Computed values

Task: estimate the r2SCAN+rVV10 result for Hf2PtSe4Te2 (P3m1).
Answer: average DOS within approximately ±0.2 eV of the Fermi level 0.104 states/eV per atom, G$_{H}$ 23.00 GPa, E$_{Hill}$ 56.48 GPa, stiffness matrix element C11 117.6 GPa, stiffness matrix element C12 28.11 GPa and stiffness matrix element C13 12.27 GPa

Q: What does rev-vdW-DF2 give for K2SnBr4 (C2/m) (remark: doubtful: it relaxed to a cell whose proportions differ from the given one's by over 8%; without LO-TO splitting)?
A: The ω$_{max}$(Γ) is 136 cm-1.

Q: What does GGA-PBEsol give for SrAl2Te4 (Cccm)?
A: The average electron effective mass is 0.28 m0.

Task: estimate the r2SCAN+D3(BJ)-ATM result for Ca$_{6}$SeTe$_{5}$ (C2/m, no. 12).
Answer: formation enthalpy -2.00 eV/atom

Q: What does r2SCANh give for Ga$_{2}$AlB$_{3}$N$_{2}$P$_{4}$ (Cm, no. 8) (biaxially strained by -0.75% in the (001) plane)?
A: The computed minimum direct energy gap is 0.965 eV.

Task: estimate the GGA-PBEsol result for zinc aluminum boride (ZnAlB$_{4}$) (P6/mmm, no. 191).
Answer: average DOS within approximately ±0.2 eV of the Fermi level 0.136 states/eV per atom

Task: estimate the r²SCAN result for TiNi$_{2}$Pb intermetallic (Fm-3m, no. 225) (remark: without LO-TO splitting).
Answer: ω$_{max}$(Γ) 191 cm-1

Task: estimate the PET-OMAD-S (machine-learned potential) result for Y2InAlN4 (P3m1).
Answer: stiffness matrix element C44 25.22 GPa, ν$_{H}$ 0.388, isotropic aggregate V$_{P}$ 5.697 km/s, aggregate shear-wave velocity V$_{S}$ 2.435 km/s and θ$_{D}$ from elastic constants 329.3 K